1. diamond cubic silicon [No. 227], arsenic interstitial, charge 0, spin 1/2, about Cs symmetry, nucleus: Si with 4 Si at 2.31 to 2.36 Å, 3.77 Å from the atom with the most spin, mean of 2 alike: r2SCAN on HSE06 geometries (remark: the isotropic part lacks core polarization) isotropic ²⁹Si hyperfine coupling a -38.8 MHz, axial ²⁹Si hyperfine coupling b (A∥ = a + 2b) -2.01 MHz
2. 4H-silicon carbide [No. 186], hydrogen-vacancy pair (H_i–V_Si), 4H polytype, charge 0, spin 3/2, on the hexagonal site of Si, about C3v symmetry, nucleus: Si with 4 C at 1.88 to 1.89 Å, 4.61 Å from the atom with the most spin, mean of 3 alike: DD-PBE0 on HSE06 geometries (remark: a state with opposed spins is lower; not HSE06's ground state; the isotropic part lacks core polarization) isotropic ²⁹Si hyperfine coupling a -1.84 MHz, axial ²⁹Si hyperfine coupling b (A∥ = a + 2b) -0.47 MHz